With PBEsol ΔSCF on r2SCAN+rVV10 geometries, we obtain for a surface O atom (bonded to 2 Hf, and to C of the adsorbate; 0.1 Å above the adsorbate-free surface's top heavy atom) beside intact adsorbed W(CO)6 on bare monoclinic HfO2(-111) (coverage 0.76 per nm²) (remark: its lab check passed, but had no case like this) an O 1s binding energy (referenced to the vacuum level of the adsorbate-free surface, calibrated to one measured line) of 536.84 eV and an oxygen 1s core-electron binding energy shift (ΔCEBE) from the same level in the substrate of 1.19 eV.